cubic YBiF6 (Fm-3m) by r²SCAN => number of 2p electrons per fluorine atom in filled states 5.6, DOS-weighted average of E − E_VBM over occupied F 2p states -2.51 eV
tetragonal Ca2Rh4Ge3Sb (P-4m2) by r²SCAN => number of 5s electrons per antimony atom in filled states 1.5, centroid of the occupied Sb 5s PDOS (EF = 0) -10.46 eV, number of 5p electrons per antimony atom in filled states 3.4, centroid of the occupied Sb 5p PDOS (EF = 0) -4.18 eV
trigonal Ti2Rh3Sn (P-3m1) by r²SCAN => number of 3d electrons per titanium atom in filled states 2.7, centroid of the occupied Ti 3d PDOS (EF = 0) -2.90 eV, number of 4d electrons per rhodium atom in filled states 8.4, centroid of the occupied Rh 4d PDOS (EF = 0) -3.30 eV, number of 5s electrons per tin atom in filled states 1.3, centroid of the occupied Sn 5s PDOS (EF = 0) -8.79 eV
rhombohedral cobalt sesquisulfide (R-3c) by r²SCAN => number of 3d electrons per cobalt atom in filled states 7.7, DOS-weighted average of E − E_VBM over occupied Co 3d states -2.48 eV, number of 3p electrons per sulfur atom in filled states 4.5, DOS-weighted average of E − E_VBM over occupied S 3p states -4.56 eV
RbIrF5 (C2/c) by r²SCAN => number of 4p electrons per rubidium atom in filled states 6.0, DOS-weighted average of E − E_VBM over occupied Rb 4p states -8.91 eV, number of 5d electrons per iridium atom in filled states 6.4, DOS-weighted average of E − E_VBM over occupied Ir 5d states -3.26 eV, number of 2p electrons per fluorine atom in filled states 5.6, DOS-weighted average of E − E_VBM over occupied F 2p states -4.51 eV
monoclinic La8Co3Zn2 (P2/m) by r²SCAN => number of 3d electrons per zinc atom in filled states 9.9, centroid of the occupied Zn 3d PDOS (EF = 0) -7.28 eV
rhombohedral trinickel tetraselenide (R-3m) by r2SCAN+rVV10 => number of 3d electrons per nickel atom in filled states 8.7, centroid of the occupied Ni 3d PDOS (EF = 0) -2.35 eV, number of 4p electrons per selenium atom in filled states 4.4, centroid of the occupied Se 4p PDOS (EF = 0) -3.78 eV
tetragonal W3Cr2 (P4/mmm) by r²SCAN => number of 5d electrons per tungsten atom in filled states 4.9, centroid of the occupied W 5d PDOS (EF = 0) -3.11 eV, number of 3d electrons per chromium atom in filled states 5.2, centroid of the occupied Cr 3d PDOS (EF = 0) -2.30 eV
HfSnSi2O7 (C2) by r²SCAN => number of 5d electrons per hafnium atom in filled states 1.7, DOS-weighted average of E − E_VBM over occupied Hf 5d states -5.04 eV, number of 5s electrons per tin atom in filled states 1.8, DOS-weighted average of E − E_VBM over occupied Sn 5s states -3.43 eV, number of 5p electrons per tin atom in filled states 0.9, DOS-weighted average of E − E_VBM over occupied Sn 5p states -4.49 eV
monoclinic ZnSc6Se3S2 (C2/m) by r²SCAN => number of 3p electrons per sulfur atom in filled states 4.8, centroid of the occupied S 3p PDOS (EF = 0) -5.45 eV
trigonal Rb3Bi(PO4)2 (P-3m1) by r²SCAN => number of 3p electrons per phosphorus atom in filled states 1.1, DOS-weighted average of E − E_VBM over occupied P 3p states -4.69 eV, number of 2p electrons per oxygen atom in filled states 5.1, DOS-weighted average of E − E_VBM over occupied O 2p states -2.53 eV
triclinic CuMn2(AsO4)2 (P-1) by r2SCAN+U => number of 4p electrons per arsenic atom in filled states 1.2, DOS-weighted average of E − E_VBM over occupied As 4p states -6.03 eV, number of 2p electrons per oxygen atom in filled states 5.1, DOS-weighted average of E − E_VBM over occupied O 2p states -3.86 eV
ZrW6Mo (P4/mmm) by r²SCAN => number of 4d electrons per zirconium atom in filled states 3.3, centroid of the occupied Zr 4d PDOS (EF = 0) -2.38 eV, number of 5d electrons per tungsten atom in filled states 4.9, centroid of the occupied W 5d PDOS (EF = 0) -2.60 eV, number of 4d electrons per molybdenum atom in filled states 5.2, centroid of the occupied Mo 4d PDOS (EF = 0) -2.81 eV
tetragonal Ti4GaAs (P4/mcc) by r²SCAN => number of 4s electrons per arsenic atom in filled states 1.5, centroid of the occupied As 4s PDOS (EF = 0) -12.30 eV, number of 4p electrons per arsenic atom in filled states 3.7, centroid of the occupied As 4p PDOS (EF = 0) -4.60 eV
Y2Au3Al4Si (P-4m2) by r²SCAN => number of 4d electrons per yttrium atom in filled states 2.1, centroid of the occupied Y 4d PDOS (EF = 0) -2.42 eV, number of 5d electrons per gold atom in filled states 9.5, centroid of the occupied Au 5d PDOS (EF = 0) -5.87 eV, number of 3p electrons per aluminum atom in filled states 2.4, centroid of the occupied Al 3p PDOS (EF = 0) -3.70 eV
triclinic C12H17N3O2S (P-1) by r2SCAN+rVV10 => number of 2p electrons per carbon atom in filled states 2.7, DOS-weighted average of E − E_VBM over occupied C 2p states -4.76 eV, number of 1s electrons per hydrogen atom in filled states 0.7, DOS-weighted average of E − E_VBM over occupied H 1s states -5.10 eV, number of 2p electrons per oxygen atom in filled states 4.6, DOS-weighted average of E − E_VBM over occupied O 2p states -3.37 eV